First-principles data

formula & symmetry & case & method & remark & result \\
\hline
Al$_{0.25}$Ga$_{0.75}$N capped with SiO$_{2}$ on its polar surfaces & - & O atom (bonded to 1 Si at 1.64 Å and 2 Ga at 1.95 to 2.10 Å; 2.1 Å from the defect's centre; 0.6 Å into the amorphous SiO2 from the interface at the metal face (0001) of Al0.25Ga0.75N) at a Ga dangling bond (backed by three N) (charge +1; 0.7 Å into the Al0.25Ga0.75N from the interface at the metal face (0001) of Al0.25Ga0.75N) in a stack & HSE06 ΔSCF & atoms' shifts narrowly missed their lab check; one small model of the interface & O 1s core-level shift (CLS) referenced to the same atom in the defect-free cell 1.48 eV \\
Ti diffusion along the Σ13 (31-40)[0001] symmetric tilt grain boundary in hcp Ru & - & - & DFT (r2SCAN) & this method missed its lab check; may depend on the cell's width & change in diffusion activation energy from bulk to boundary (direction of lowest activation energy) -1.93 eV; E$_{a}$,gb(min) − E$_{a}$,bulk + ΔE$_{seg}$ -2.74 eV \\
the reaction Cu(cyclo[CH2CH2CHCHCH2CHCHCH])(hfac)* → Cu(hfac)* + cyclo[CH2CH2CHCHCH2CHCHCH]* on Al/Cu-terminated η2-CuAl(001) (axes b < c < a) & - & hfac: hexafluoroacetylacetonate & harmonic transition-state theory on r2SCAN+rVV10//rev-vdW-DF2 & the same calculation in rev-vdW-DF2 missed its lab check on barriers; close to its periodic image, so may depend on the cell's size; no saddle, and the path may rise further & decadic logarithm of the forward rate coefficient in s⁻¹ at 200 °C 9.8; decadic logarithm of the forward rate coefficient in s⁻¹ at 300 °C 10.3; decadic logarithm of the forward rate coefficient in s⁻¹ at 400 °C 10.6 \\
Cu & Fm$\bar{3}$m, cubic & ordered alloy formed by replacing 1 out of every 16 Cu atoms with Ir, Cu$_{15}$Ir (neutral, Im-3m), loaded in tension along [110] with the transverse and shear stresses relaxed & DFT (r2SCAN) & - & transverse strain ε$_{⊥}$ orthogonal to [001] and the load under an applied tensile strain of 8.8% 2.4 %; transverse strain ε$_{⊥}$ orthogonal to [001] and the load under an applied tensile strain of 10% 3.1 % \\
monoclinic HfO$_{2}$ & - & N$_{O}$-In$_{Hf}$, charge +1, spin 1/2, on the O site with 3 Hf at a mean 2.08 Å, about C1 symmetry, nucleus: O with 3 Hf at 2.05 to 2.11 Å, 2.7 Å from the atom with the most spin & r2SCAN on HSE06 geometries & - & nuclear quadrupole coupling constant of ¹⁷O -0.82 MHz; spin density integrated over the atom's Voronoi cell 0.032 electrons \\
α-cristobalite SiO2(101) with 4.9 NH2 per nm² & - & O atom (in CHO; bonded to C, and to Si of the surface) of reacted CO (turned into CH2NO (with NH2 from the slab, on Si)), coverage 0.61 per nm² & HSE06 ΔSCF on r2SCAN+rVV10 geometries & not checked against measurements; one of several forms of this termination; the surface is metastable, as it has a lower form; other products may be lower & O 1s XPS chemical shift referenced to the O atom bonded to C in the free CO molecule -5.21 eV \\
freestanding HfO$_{2}$ membrane with ($\bar{1}$11) faces and 6 cation layers, derived from the monoclinic P21/c polymorph & - & with 2 H2O taken up on each face, doped with 1 Si for Hf per 44 Å² cell, dopants in the outermost cation layer & LDA on r2SCAN+rVV10 geometries & not checked against measurements; includes a lasting rearrangement of the host & Si incorporation energy with uptake of α-cristobalite SiO2 and release of monoclinic HfO$_{2}$ 0.409 eV per Si \\
monoclinic ZrO2 & P21/c & In on Zr's site, charge 0, spin 1/2, about C1 symmetry, nucleus: O with 2 Zr at 2.04 to 2.11 Å and 1 In at 2.10 Å, 2.72 Å from the atom with the most spin & DD-PBE0 on HSE06 geometries & a lower, rearranged state exists & isotropic ¹⁷O HFCC -5.71 MHz; uniaxial hyperfine constant b of the oxygen-17 nucleus (A∥ = a + 2b) -5.33 MHz; nuclear quadrupole coupling constant of ¹⁷O -2.49 MHz; spin density integrated over the atom's Voronoi cell 0.029 electrons \\